DFT results

With HSE06, we obtain for CsCaTbBr6 in P-31c (remark: 4f levels left out) a theoretical minimum direct band gap of 5.96 eV.
With HSE06, we obtain for Cs2Pa3OsO12 in R-3m a theoretical minimum direct band gap of 1.22 eV.
With HSE06, we obtain for BaInGaF₆ in P3m1, No. 156 a theoretical minimum direct band gap of 5.13 eV and a theoretical SOC-corrected band gap of 4.80 eV.
With HSE06, we obtain for Co(O2)F2 in P2/c a theoretical minimum direct band gap of 4.48 eV.
Calculations on CaHf(PO₄)₂ in P3̄m1, No. 164 with HSE06 yield a theoretical minimum direct band gap of 5.85 eV, a theoretical SOC-corrected band gap of 5.76 eV and a theoretical min. direct gap (incl. SOC) of 5.82 eV.
With HSE06, we obtain for Au(O₂)F in C222₁, No. 20 a theoretical minimum direct band gap of 2.25 eV, a theoretical SOC-corrected band gap of 1.80 eV and a theoretical min. direct gap (incl. SOC) of 2.17 eV.
Calculations on FrZnCmTe3 in Cmcm with HSE06 yield a theoretical minimum direct band gap of 2.16 eV and a theoretical SOC-corrected band gap of 1.89 eV.
With HSE06, we obtain for Bi2NiGeO6 in R3 a theoretical minimum direct band gap of 4.22 eV and a theoretical SOC-corrected band gap of 3.73 eV.